Simulation summary

Q: What does r²SCAN on HSE06 geometries give for a pair made of a nitrogen-on-oxygen substitution and a nitrogen-on-oxygen substitution in MgO (charge +1, spin 1/2, about D2h symmetry, nucleus: O with 6 Mg at 2.06 to 2.15 Å, 3.35 Å from the atom with the most spin, mean of 8 alike) (remark: this charge is never the stable one)?
A: The electric quadrupole interaction constant eQV_zz/h of O-17 is -0.71 MHz and the ∫(ρ↑ − ρ↓) dV over the atom's Voronoi cell is 0.002 electrons.

Task: estimate the r²SCAN on HSE06 geometries result for a pair made of a silicon-on-hafnium substitution and a titanium-on-hafnium substitution in baddeleyite-type HfO$_{2}$ (charge -1, spin 1/2, about C1 symmetry, nucleus: O with 1 Si at 1.65 Å, 1 Ti at 2.02 Å and 1 Hf at 2.08 Å, 2.02 Å from the atom with the most spin).
Answer: electric quadrupole interaction constant eQV_zz/h of O-17 1.81 MHz and ∫(ρ↑ − ρ↓) dV over the atom's Voronoi cell 0.005 electrons

Task: estimate the r²SCAN on HSE06 geometries result for a tin-on-hafnium substitution in hafnon (HfSiO$_{4}$) (charge -1, spin 1/2, about D2d symmetry, nucleus: O with 1 Si at 1.62 Å and 2 Hf at 2.08 to 2.32 Å, 4.59 Å from the atom with the most spin, mean of 4 alike) (remark: this charge is never the stable one).
Answer: electric quadrupole interaction constant eQV_zz/h of O-17 -2.68 MHz and ∫(ρ↑ − ρ↓) dV over the atom's Voronoi cell 0.009 electrons

Q: What does r²SCAN on HSE06 geometries give for a rhodium-on-aluminum substitution in alpha-Al$_{2}$O$_{3}$ (charge -2, spin 1, about C3 symmetry, nucleus: O with 3 Al at 1.76 to 1.88 Å and 1 Rh at 2.13 Å, 2.13 Å from the atom with the most spin, mean of 3 alike)?
A: The electric quadrupole interaction constant eQV_zz/h of O-17 is 1.93 MHz and the ∫(ρ↑ − ρ↓) dV over the atom's Voronoi cell is 0.057 electrons.

Q: What does r²SCAN on HSE06 geometries give for a pair made of a germanium-on-zirconium substitution and a hafnium-on-zirconium substitution in monoclinic ZrO$_{2}$ (space group P2$_{1}$/c, No. 14) (charge +1, spin 1/2, about C1 symmetry, nucleus: O with 1 Ge at 1.89 Å and 2 Zr at 2.14 to 2.28 Å, 2.63 Å from the atom with the most spin)?
A: The electric quadrupole interaction constant eQV_zz/h of O-17 is -5.03 MHz and the ∫(ρ↑ − ρ↓) dV over the atom's Voronoi cell is 0.044 electrons.

Q: What does HSE06 give for a pair made of a magnesium-on-titanium substitution and a magnesium-on-titanium substitution in rutile TiO$_{2}$ (space group P4$_{2}$/mnm, No. 136) (charge -1, spin 1/2, about C1 symmetry, nucleus: O with 1 O at 1.32 Å, 2 Mg at 2.03 to 2.25 Å and 1 Ti at 2.56 Å, 1.32 Å from the atom with the most spin) (remark: this charge is never the stable one; the sign means little, as η is near 1)?
A: The electric quadrupole interaction constant eQV_zz/h of O-17 is 16.0 MHz and the EFG asymmetry parameter η is 0.91.

Q: What does r²SCAN on HSE06 geometries give for a scandium-on-yttrium substitution in cubic Y$_{2}$O$_{3}$ (space group Ia-3, No. 206) (charge +1, spin 1/2, on the Y site with 6 O at a mean 2.28 Å, about C1 symmetry, nucleus: O with 1 Sc at 2.29 Å and 3 Y at 2.34 to 2.64 Å, with the most spin)?
A: The electric quadrupole interaction constant eQV_zz/h of O-17 is -11.6 MHz and the ∫(ρ↑ − ρ↓) dV over the atom's Voronoi cell is 0.634 electrons.

Task: estimate the r²SCAN on HSE06 geometries result for a pair made of a beryllium-on-gallium substitution and an indium-on-gallium substitution in beta-Ga$_{2}$O$_{3}$ (charge +1, spin 1, on the Ga site with 4 O at a mean 1.84 Å and the Ga site with 6 O at a mean 2.00 Å, about C1 symmetry, nucleus: O with 1 Be at 1.76 Å, 1 Ga at 2.16 Å and 1 In at 2.26 Å, with the most spin).
Answer: electric quadrupole interaction constant eQV_zz/h of O-17 -11.9 MHz and ∫(ρ↑ − ρ↓) dV over the atom's Voronoi cell 0.827 electrons

Task: estimate the r²SCAN on HSE06 geometries result for S on O's site next to interstitial O in α-quartz SiO2 (space group P3221) (charge +1, spin 1/2, about C1 symmetry, nucleus: O with 1 S at 1.57 Å and 1 Si at 1.69 Å, 1.57 Å from the atom with the most spin).
Answer: electric quadrupole interaction constant eQV_zz/h of O-17 -8.35 MHz and ∫(ρ↑ − ρ↓) dV over the atom's Voronoi cell 0.214 electrons

Q: What does r²SCAN on HSE06 geometries give for a pair made of an aluminum-on-hafnium substitution and a tantalum-on-hafnium substitution in ZrHfO$_{4}$ (space group Pc, No. 7) (polar orthorhombic phase, Hf and Zr in alternate (001) planes, charge -1, spin 1/2, about C1 symmetry, nucleus: O with 1 Ta at 2.04 Å, 1 Zr at 2.12 Å and 1 Hf at 2.16 Å, 2.04 Å from the atom with the most spin)?
A: The electric quadrupole interaction constant eQV_zz/h of O-17 is 2.35 MHz and the ∫(ρ↑ − ρ↓) dV over the atom's Voronoi cell is 0.040 electrons.

Task: estimate the r²SCAN on HSE06 geometries result for a pair made of a hafnium-on-indium substitution and an interstitial fluorine atom in bixbyite In$_{2}$O$_{3}$ (charge +1, spin 1/2, on the In site with 6 O at a mean 2.19 Å, about C1 symmetry, nucleus: O with 1 Hf at 2.12 Å, 2 In at 2.13 to 2.34 Å and 1 F at 2.23 Å, with the most spin) (remark: a lower, rearranged state exists).
Answer: electric quadrupole interaction constant eQV_zz/h of O-17 -11.3 MHz and ∫(ρ↑ − ρ↓) dV over the atom's Voronoi cell 0.761 electrons

Q: What does r²SCAN on HSE06 geometries give for a mercury-on-tin substitution in cassiterite (SnO$_{2}$) (charge -1, spin 1/2, about C2h symmetry, nucleus: O with 2 Sn at 2.03 Å and 1 Hg at 2.14 Å, 2.14 Å from the atom with the most spin, mean of 2 alike)?
A: The electric quadrupole interaction constant eQV_zz/h of O-17 is 7.74 MHz and the ∫(ρ↑ − ρ↓) dV over the atom's Voronoi cell is 0.153 electrons.

Task: estimate the r²SCAN on HSE06 geometries result for Ag on Zn's site next to a vacancy of O in wurtzite ZnO (space group P63mc) (charge +2, spin 1/2, about Cs symmetry, nucleus: O with 4 Zn at 1.96 to 1.97 Å, 5.19 Å from the atom with the most spin).
Answer: electric quadrupole interaction constant eQV_zz/h of O-17 -0.70 MHz and ∫(ρ↑ − ρ↓) dV over the atom's Voronoi cell 0.016 electrons

Q: What does r²SCAN on HSE06 geometries give for a ruthenium-on-germanium substitution in rutile GeO$_{2}$ (space group P4$_{2}$/mnm, No. 136) (charge +1, spin 3/2, about D2h symmetry, nucleus: O with 3 Ge at 1.88 to 1.91 Å, 3.92 Å from the atom with the most spin, mean of 8 alike)?
A: The electric quadrupole interaction constant eQV_zz/h of O-17 is 7.81 MHz and the ∫(ρ↑ − ρ↓) dV over the atom's Voronoi cell is 0.005 electrons.

Q: What does r²SCAN on HSE06 geometries give for F on O's site next to La on Zr's site in ZrSiO4 (space group I41/amd) (charge +1, spin 1/2, about C1 symmetry, nucleus: O with 1 Si at 1.66 Å and 2 Zr at 2.21 to 2.30 Å, 2.26 Å from the atom with the most spin) (remark: the defect's images may have set the spin's place; the sign means little, as η is near 1)?
A: The electric quadrupole interaction constant eQV_zz/h of O-17 is 3.89 MHz.